Q: What does r²SCAN+D3(BJ) give for VTiS₂Se₂ (P3̄m1, #164)?
A: The near-Fermi-level density of states (DOS, window half-width ≈ 0.2 eV) is 0.341 states/eV per atom, the spin polarisation in the vicinity of the Fermi level is 51.43 % and the largest local magnetic moment (spin contribution) is 1.248 μB.

Task: estimate the optB88-vdW result for TiCu2Al (Fm-3m).
Answer: near-Fermi-level density of states (DOS, window half-width ≈ 0.2 eV) 0.447 states/eV per atom and mean Fermi velocity ⟨v_F⟩ 4.734 10⁵ m/s

Q: What does HSE give for MoAs2 (C2/m) (started as C2/m)?
A: The near-Fermi-level density of states (DOS, window half-width ≈ 0.2 eV) is 0.207 states/eV per atom.

Task: estimate the HSE result for Au₂GeSe₃ (Imm2, #44) (remark: without LO-TO splitting).
Answer: highest optical phonon frequency at Γ 273 cm-1

Task: estimate the GGA-PBEsol result for MoN2 (P-6m2) (-3% biaxial strain in the (0001) plane, other dimensions held) (remark: without LO-TO splitting).
Answer: highest optical phonon frequency at Γ 1182 cm-1

Q: What does PET-OMAD-S+D3(BJ) (machine-learned potential) give for PdKRbBr₄ (Pmmm, #47) (under +3.38% shear between [001] and [100])?
A: The strain energy per atom is 1.204 meV per atom and the shear stress is 0.351 GPa.

Task: estimate the SevenNet-l3i5 (machine-learned potential) result for IrRuSrSe₆ (P312, #149).
Answer: atomic volume 24.3 Å³/atom

Q: What does SOGGA give for NiMn₂Ge (P4/mmm, #123)?
A: The calculated band-gap energy is 0.00 eV.

Q: What does PBEsol+DMFT give for Ni₅Cr (P6̄2m, #189)?
A: The long-time d-shell moment in the paramagnet (maximum over sites) is 2.174 μB, the highest instantaneous on-site magnetic moment of the d electrons is 2.914 μB and the quasiparticle mass renormalization is 2.519.

Task: estimate the rVV10 result for Sc₆S₂Se₂Te₅ (C2/m, #12).
Answer: atomic volume 27.8 Å³/atom

Q: What does SG4 give for Zn₂HgS₂Te (P3m1, #156)?
A: The ΔH_f is -0.38 eV/atom.

Q: What does HSEsol give for SnSc (Cmcm, #63)?
A: The calculated band-gap energy is 0.00 eV.

Task: estimate the rSCAN result for AlFe₂Ta (Fm3̄m, #225) (constrained to the VFe₂Al lattice).
Answer: calculated minimum direct band gap 0.745 eV

Q: What does HLE17 give for Ge₂SnSSe₂ (I4mm, #107)?
A: The calculated band-gap energy is 0.87 eV.

Q: What does GGA-PBEsol give for Ga4C3 (R-3m) (-1.6% biaxial strain in the (0001) plane)?
A: The atomic volume is 11.9 Å³/atom.

Task: estimate the GGA-PBEsol result for Cu₃S₂ (R32, #155) (remark: without LO-TO splitting).
Answer: highest optical phonon frequency at Γ 312 cm-1

Task: estimate the r²SCAN result for SnSi7 (P-4m2) (+1% biaxial strain in the (001) plane).
Answer: a-axis lattice constant 3.979 Å, lattice constant c 11.10 Å, calculated density 2.978 g/cm³, average nearest-neighbor distance ⟨d_NN⟩ 2.405 Å, distance from tin to the closest atom in its first coordination shell 2.551 Å and distance from Sn to its farthest first-shell neighbor 2.551 Å

Q: What does r²SCAN give for Y2NiMg (P4/mmm)?
A: The atomic volume is 23.5 Å³/atom.

Q: What does r²SCAN give for SnSc₃ (P6₃/mmc, #194)?
A: The near-Fermi-level density of states (DOS, window half-width ≈ 0.2 eV) is 1.651 states/eV per atom.

Task: estimate the HSE12 result for PbCaF4 (P4/mmm).
Answer: calculated band-gap energy 6.21 eV

Q: What does HSE give for Al₅InP₆ (R3, #146)?
A: The ΔH_f is -0.66 eV/atom.

Task: estimate the GGA-PBEsol result for YRhInGa4 (P4/mmm).
Answer: atomic volume 18.5 Å³/atom

Task: estimate the PBEsol+SOC result for InY₅ (P4/mmm, #123).
Answer: near-Fermi-level density of states (DOS, window half-width ≈ 0.2 eV) 1.266 states/eV per atom

Task: estimate the vdW-DF3-opt2 result for palladium diantimonide (PdSb₂) (Pnnm, #58) (+2.4% [010] uniaxial strain).
Answer: near-Fermi-level density of states (DOS, window half-width ≈ 0.2 eV) 0.415 states/eV per atom, strain energy per atom 5.372 meV per atom and stress along the uniaxial loading direction (positive for tension) 2.898 GPa